formula & space group & method & average DOS within approximately ±0.4 eV of the Fermi level [states/eV per atom] \\
\hline
La5RuSn2 & Pbam & HSE12s & 0.729 \\
δ-Al3Ni2 & - & AM05 & 0.292 \\
MgNi2Cu3 & C2/m & optB86b-vdW & 0.632 \\
Ni2AuAgPb4 & P2/m & DFT-PBEsol & 0.568 \\